When a Zn atom (bonded to 4 O; 3.49 Å from the defect) at an O vacancy (charge 0; the missing O was bonded to 2 Ga and 1 Zn; nearest metals Ga at 1.4 Å, Ga at 1.6 Å, Zn at 2.2 Å, Ga at 3.3 Å and In at 3.3 Å) in a-InGaZnO4 (low density, 5.24 g/cc) is calculated with LAK on r2SCAN geometries (remark: such values missed their lab check; a learned potential made the glass), the ⁶⁷Zn C_Q is 28.7 MHz.